DFT results

PBEsol gives TaNb5Si2 in P-4m2 a compression modulus of 198 GPa.
MACE-MPA-0+D3(BJ) (machine-learned potential) gives Be2CdHgSe4 in I-4 a compression modulus of 64 GPa.
PBEsol predicts that CaAlGaSe4 in Ama2 has a compression modulus of 38 GPa.
PET-OMAD-S (machine-learned potential) predicts that CaPbScIn in F-43m has a compression modulus of 48 GPa.